compound & space group & case & theory & remark & result \\
\hline
OH-terminated amorphous Al$_{2}$O$_{3}$ (7.2 OH nm⁻²) & - & reaction [C2F3O2]* + Mo(CO)6 → [C2F3O2]Mo(CO)5* + CO at a full inhibitor layer of CF3COOH (bound by CF3COOH + OH* → C2O2F3* + H2O; 3.6 per nm²), A = 1.11 nm², P = 10 Pa & transition-state theory on optB88-vdW//r2SCAN+rVV10 & not checked against measurements; an unconfirmed saddle; one patch of a glass that a learned potential made; the slab has a lower form; with estimated vibrations & Arrhenius activation energy of the reaction from the adsorbed state (250 °C) 1.52 eV; log10 of the rate constant of the reaction from the adsorbed state in s⁻¹ (250 °C) -1.8; log10 of the reverse rate constant in s⁻¹ (250 °C) 8.4; log10 of the reaction probability per collision (250 °C) -11.7 \\
O-site N dopant in amorphous InGaZnO (In/Ga/Zn = 2/1/2) & - & - & DD-PBE0 & a learned potential made the glass; not checked against measurements, and a related check on crystals missed & standard deviation over sites of the reaction energy of filling the O vacancy (from ½N2, charge 0 when empty and -1 when filled, Fermi level at the conduction band minimum) 0.49 eV; standard deviation over sites of the reaction energy of filling the O vacancy (from ½N2, charge +2 when empty and -1 when filled, Fermi level at the conduction band minimum) 0.80 eV \\
O vacancy in the near-interface region of SiO$_{2}$ on polar-face 4H-SiC & - & C-face (000$\bar{1}$) 4H-SiC/a-SiO$_{2}$ interface 2, site 5.3 Å into the SiO$_{2}$, bonded to 2 Si & TASK & one site in one model; one charge is only metastable; the same calculation in HSE06 missed its lab check & transition level above valence band of 4H-SiC (+2/0) -0.20 eV; transition level above valence band of 4H-SiC (+1/0) -1.12 eV \\
dissociation of adsorbed CH$_{3}$CH$_{2}$CH$_{3}$ into CH$_{3}$CH$_{2}$CH$_{2}$* and H* on Si-terminated t-WSi$_{2}$(112) (tetragonal) & - & - & RPBE//rev-vdW-DF2 & - & energy of the transition state relative to the gas-phase reactant 1.79 eV \\
non-crystalline Ga$_{2}$O$_{3}$ & - & Ga atom (bonded to 4 O; 2.95 Å from the defect) at an O vacancy holding one H (charge -1; as H on metal; the missing O was bonded to 3 Ga; nearest metals Ga at 1.7 Å, Ga at 1.8 Å, Ga at 2.5 Å, Ga at 3.0 Å and Ga at 3.7 Å) & r²SCAN & not checked against measurements; a learned potential made the glass; metals trap two of the electrons, and in HSE06 such forms are almost never as stable as charge +1; without the cell's charged background, about 0.2 eV higher per unit of positive charge; with the core hole its sign may differ & initial-state Ga 1s binding-energy shift (relative to its element's mean in the defect-free film) 0.01 eV; initial-state Ga 1s binding-energy shift (relative to the same atom without the defect) 0.11 eV \\
self-localized holes in the peroxide configuration (q = +2) in an amorphous Ga-Zn-O network with 1 Ga to every 1 Zn & - & on atoms within a few angstroms of one oxygen site at the valence band top, originally bonded to zinc atoms at 1.90, 1.91 and 1.93 Å & HSE06 & a learned potential made the glass; not checked against measurements, and a related check on crystals missed; one site in one model & transition level below conduction band (+2/0) 2.22 eV; transition level above valence band (+2/0) 0.75 eV \\
the aqueous cleavage of the Ge-O bond of Ge(OH)F2-OGe(OH)3 (a cluster model of GeO2) by water & - & 3 further explicit waters, in pure water, associative path & ωB97M-V/SMD//B3LYP-D4 & this method missed its lab check & electronic energy of the reactant complex relative to the separated reactants -55.4 kJ/mol; electronic energy of the first transition state relative to the separated reactants (Ge-O forms) -51.6 kJ/mol; electronic energy of the first intermediate relative to the separated reactants (adduct) -81.0 kJ/mol; electronic energy of the second transition state relative to the separated reactants (Ge-O forms) -54.7 kJ/mol; electronic energy of the second intermediate relative to the separated reactants (adduct) -81.1 kJ/mol; electronic energy of the third transition state relative to the separated reactants (H transfer) -61.9 kJ/mol \\
the reaction CH3CH2C(O)CHCCHC* → CH3CHC(O)CHCCHC* + H* on Ru(0001) & - & - & r2SCAN+rVV10//rev-vdW-DF2 & the same calculation in rev-vdW-DF2 missed its lab check & activation barrier from the adsorbed reactant 0.37 eV \\
non-crystalline In-Zn oxide of metal composition In:Zn = 1:5 & - & Zn atom (bonded to 4 O at 1.93 to 2.02 Å), pristine structure from quench run 2 & r2SCAN with semicore states & such values missed their lab check; a learned potential made the glass & quadrupole coupling C_Q of ⁶⁷Zn -20.4 MHz \\
one Pb atom on a free-standing trigonal-prismatic (1H) MoS$_{2}$ monolayer missing one S atom from its upper face & - & - & RPBE on r2SCAN+rVV10 geometries & the same calculation in r2SCAN+rVV10 missed its lab check & binding energy (at its deepest site, against the free atom, positive if bound) 2.41 eV; energy relative to the free atom (at the transition state for passing through) 5.32 eV; energy relative to an adatom on the pristine sheet (at its deepest site) -1.81 eV; energy relative to an adatom on the pristine sheet (at the transition state for passing through) 5.91 eV \\
monoclinic ZrO2 & P21/c & Si on O's site, on the 4e site with 3 Zr + 1 O neighbours at a mean 2.21 Å, in the growth that favours it most, with chemical potentials relative to the elements of -0.02 eV for Si and -4.64 eV for O & r2SCAN with HSE06 band edges & not checked against measurements & formation energy with Fermi level at valence band top (charge +3) -6.26 eV; formation energy with Fermi level at valence band top (charge +2) -3.38 eV; formation energy with Fermi level at valence band top (charge +1) 0.93 eV; formation energy with Fermi level at valence band top (charge 0) 4.97 eV; formation energy with Fermi level at valence band top (charge -1) 9.68 eV; formation energy with Fermi level at valence band top (charge -2) 13.99 eV \\
amorphous InGaZnO$_{4}$ generated with a cooling rate of 270 K/ps & - & O atom (bonded to 2 In and 1 Ga; 2.07 Å from the defect) at interstitial H (charge +1; as a hydroxyl; nearest metals In at 2.7 Å, Zn at 2.8 Å, In at 2.8 Å, In at 3.1 Å and In at 3.1 Å) & r²SCAN & such values missed their lab check; a learned potential made the glass; includes a lasting rearrangement of the glass & quadrupole coupling C_Q of ¹⁷O 3.66 MHz; field-gradient asymmetry η 0.42 \\